formula; symmetry; case; functional; remark; result
Pd2Mn; C2/m, No. 12; -; GGA-PBEsol; not the ground state; volume per atom 14.4 Å³ per atom
Nb3Ru; Fm-3m; at 5 GPa; GGA-PBEsol; -; lowest q = 0 optical phonon frequency ν_opt (minus sign if imaginary) 204.9 cm^-1
NaTbO2; I41/amd; -; r²SCAN; -; E_form -3.05 eV/atom
Mo3S4Se2; P3m1, No. 156; -; r²SCAN; -; N(E) within ~0.2 eV of E_F 0.416 states/eV per atom